Calculated properties

Within r2SCAN, the B_i–P_Cu defect pair in copper [No. 225] (108-site supercell) (remark: not checked against measurements; the lone B has another site of nearly the same energy) is found to have a binding energy of the lowest-energy configuration found (positive = attractive) of 0.435 eV.

Within PBEsol on rescaled r2SCAN geometries, interstitial O paired with Ta substituting for Al in aluminium [No. 225] (108-site supercell) (remark: not checked against measurements; takes r2SCAN's k-mesh correction, which is too large for this functional; the interaction reaches far, so further shells and periodic images may matter) is found to have a binding energy of the lowest-energy configuration found (positive = attractive) of 0.113 eV.